Computed values

r2SCAN run on tetragonal MgTa2Ru3 intermetallic [P4/mmm] finished: nearest-neighbour Ta–Ru distance = 2.62 angstrom, nearest-neighbour Mg–Ru distance = 2.80 angstrom
r2SCAN run on tetragonal Y3ScGa12 intermetallic [P4/mmm] finished: L* = 88, a* (CIELAB colour) = -3, CIELAB b* = 1, C* = 3
HSE06 run on TlBaUSe4 [I4mm] finished: calculated direct gap Eg^dir = 1.62 eV
r2SCAN run on orthorhombic NiRhIr2 intermetallic [Pmm2] finished: ΔHf = 0.0 eV atom⁻¹
r²SCAN+rVV10 run on cubic K3OAt [Pm-3m] finished: convex hull distance ΔE_hull = 0.0 meV/atom, calculated density = 3.83 g/cc, ΔEf with SOC = -1.314 eV atom⁻¹
r2SCAN run on monoclinic Ba2Zn2Ga intermetallic [C2/m] finished: atomic volume = 29 A^3/atom
r²SCAN+rVV10 run on monoclinic C10H11BrO2 [P21] finished: electron density-of-states effective mass = 5.7 m0, electron effective density of states (Nc) at 300 K = 3.4e+20 per cm³, ΔE to next CB = 0.00 eV, hole eff. mass = 2.3 m0, mdh* = 2.7 m0, Nv at 300 K = 1.1e+20 per cm³
r²SCAN+rVV10 run on monoclinic Cs2NbSe2S [C2/m] finished: mean atoms-in-molecules (AIM) basin volume for Cs = 40.2 Å^3, mean atoms-in-molecules (AIM) basin volume for Nb = 16.4 Å^3, mean atoms-in-molecules (AIM) basin volume for Se = 46.3 Å^3, mean atoms-in-molecules (AIM) basin volume for S = 34.0 Å^3
r2SCAN run on Sr2GdRuO6 [C2/m] finished: ΔHf = -2.7 eV atom⁻¹
r²SCAN+rVV10 run on orthorhombic Sb2SeS2 [Pnma] finished: electron band mass = 0.23 m0
r2SCAN run on tetragonal SrIrGa6 intermetallic [P4/mmm] finished: mean atoms-in-molecules (AIM) basin volume for Sr = 19.0 Å^3, mean atoms-in-molecules (AIM) basin volume for Ir = 23.6 Å^3, mean atoms-in-molecules (AIM) basin volume for Ga = 18.6 Å^3
r²SCAN+rVV10 run on orthorhombic Ba3PbTe4 (barium lead telluride) [Pmmm] finished: mean atoms-in-molecules (AIM) basin volume for Ba = 29.2 Å^3, mean atoms-in-molecules (AIM) basin volume for Pb = 30.4 Å^3, mean atoms-in-molecules (AIM) basin volume for Te = 52.5 Å^3
r2SCAN run on orthorhombic BaPdPu2S4 (barium palladium plutonium sulfide) [Cmcm] finished: nearest-neighbour Pd–S distance = 2.46 angstrom, nearest-neighbour Pu–S distance = 2.77 angstrom, nearest-neighbour Ba–S distance = 3.07 angstrom
r2SCAN run on Al2Ge2O7 [C2/c] finished: valence-band separation Ev1 − Ev2 = 0.00 eV
r²SCAN+U run on CaCeInCl6 [P-31c] finished: atomic volume = 33 A^3/atom
r²SCAN + spin-orbit coupling run on monoclinic NaBC6H3F5 [P21] finished: valence-band spin-splitting energy = 0.00 meV, conduction-band spin splitting = 0.00 meV